Simulation summary

Crystal & Symmetry & Case & Functional & Remark & Result & measured \\
\hline
O6Pb2ScTa & Amm2 & -2% biaxial strain parallel to (001) & HSE03 & - & calculated band-gap energy 3.67 eV & - \\
NbSSe & P3m1 & - & GFN1-xTB (tight binding) & - & electronic DOS in a window of about ±0.4 eV centered on the Fermi energy 1.037 states/eV per atom & - \\
molybdenum disulfide & - & 2D slab & LDA & - & harmonic mean of the directional hole effective masses 0.570 m_0 & - \\
Mg2O5Zn3 & R-3m & 9 GPa & PBE & - & a 2.992 Å; c 36.65 Å; density ρ 5.695 g/cm^3; mean nearest-neighbour distance 2.108 Å; shortest O–neighbor distance in the first coordination shell 2.084 Å; longest center-to-vertex distance in the O coordination polyhedron 2.137 Å & - \\
Al3GaO6 & R-3 & R-3 chemical order, 50% hetero-pairs & MACE-MPA-0 (machine-learned potential) & - & mean atomic volume 9.0 Å^3/atom & - \\
CaSeO4 & F-43m & - & PBEsol & - & E_f -1.26 eV atom⁻¹ & CaSeO4 (phase not stated): formation enthalpy -265.25 kcal/mol (298 K) \\
Ir3La & R-3m & under uniaxial strain of +1% in the [1-100] direction & r2SCAN & - & mean atomic volume 18.6 Å^3/atom & - \\
AsIMg2 & R3m & - & LDA & - & mean atomic volume 30.4 Å^3/atom & - \\
ilmenite cadmium metastannate & R-3 & - & PBEsol & without LO-TO splitting & highest Γ-point phonon frequency 596 cm-1 & - \\
cubic Laves phase Co2Zr & - & - & SCAN & - & electronic DOS in a window of about ±0.2 eV centered on the Fermi energy 1.217 states/eV per atom & - \\
PtRhTi2 & P4/mmm & - & PBE & doubtful: it includes the strain energy of another functional's geometry & E_f -0.75 eV atom⁻¹ & - \\
BC7K & Amm2 & - & PBEsol & doubtful & electron effective mass m* 0.10 m_0 & - \\
O6Pb2SnTi & P4mm & ε = -3.6% along [001], all other strain components zero & PBE & - & calculated minimum direct energy gap 2.402 eV & - \\
Mg2SnSiO6 & R3 & - & PBE & - & c33 248.2 GPa; c44 70.48 GPa; Poisson's ratio νH in the Hill approximation 0.260; longitudinal sound velocity vl (polycrystalline) 7.622 km/s; shear sound speed (polycrystalline) 4.341 km/s; Debye temperature derived from elastic moduli 660.1 K & - \\
Ag2Cu2Al & R3m & +1.6% biaxial strain in the (0001) plane, other dimensions held & PET-OMAD-S (machine-learned potential) & - & strain energy 6.105 meV atom⁻¹; avg. in-plane stress (+ = tension) 4.069 GPa & - \\
GeSi3 & R3m & 1 GPa & PBEsol & - & calculated band-gap energy 0.40 eV & - \\
palladium selenate & C2/c & [100]–[010] shear strain: +3.6% & PET-OMat-S (machine-learned potential) & - & strain energy 1.490 meV atom⁻¹; shearing stress 0.765 GPa & - \\
As3Ga2In4P3 & Cm & under uniaxial strain of +2% in the [001] direction & PBEsol & - & strain energy 1.919 meV atom⁻¹; uniaxial normal stress (compression negative) 1.292 GPa & - \\
B2Al4PAs5 & Cm & - & MACE-MPA-0 (machine-learned potential) & without LO-TO splitting & highest Γ-point phonon frequency 439 cm-1 & - \\
ClNa3O & Pm-3m & +2% biaxial strain parallel to (001) & MACE-MPA-0+D3(BJ) (machine-learned potential) & - & strain energy 3.193 meV atom⁻¹; avg. in-plane stress (+ = tension) 1.324 GPa & - \\
AlCl12K4Ta & R-3m & +0.8% biaxial strain parallel to (10-10) & PBEsol & doubtful & electron effective mass m* 1.62 m_0 & - \\
PbSSeZn & R3m & - & PET-MAD-S 1.6 (machine-learned potential) & - & mean atomic volume 28.3 Å^3/atom & - \\
L12-ordered NiPt3 & - & - & MACE-MPA-0 (machine-learned potential) & - & arithmetic mean of the Voigt and Reuss shear moduli 75.51 GPa; Young's modulus E in the Hill approximation 205.0 GPa; c11 311.6 GPa; c12 204.6 GPa; c44 95.11 GPa; Poisson's ratio νH in the Hill approximation 0.358 & - \\
AsBeLi & P4/nmm & under uniaxial strain of +1% in the [100] direction & PBE0@PBE & - & calculated band-gap energy 2.19 eV & - \\